According to PBEsol on HSE06 geometries, a nitrogen self-interstitial in beta-Si3N4 (charge +2, spin 1/2, about Cs symmetry, nucleus: N with 3 Si at 1.67 to 1.73 Å, 3.67 Å from the atom with the most spin) has a ¹⁴N isotropic hyperfine coupling constant of 3.85 MHz, an axial part b of the ¹⁴N hyperfine interaction (A∥ = a_iso + 2b) of 1.58 MHz, a ¹⁴N nuclear quadrupole coupling constant of -1.97 MHz and a N↑ − N↓ in the atom's Voronoi cell of 0.028 electrons.